First-principles data

crystal, space group, functional, real permittivity ε′ at 633 nm, imaginary part of the dielectric constant at a wavelength of 633 nm
YZrW4, F-43m, r²SCAN, 6.0, 34
CaNiAs2, "I4/mmm, no. 139", r²SCAN, -9.2, 9.7
La3Ni6Ga2, "Im-3m, no. 229", r²SCAN, -12, 26
Zr4ZnAlC2, P-6m2, r²SCAN, 1.1, 11
Mn6Ni16P7, "Fm-3m, no. 225", r²SCAN, 1.3, 22
Mg14HfBi, "P-6m2, no. 187", r²SCAN, -20, 24
La3SnTe2, "Immm, no. 71", r2SCAN+rVV10, 6.2, 9.6
PdVSe5, "Cmcm, no. 63", r2SCAN+rVV10, 1.5, 15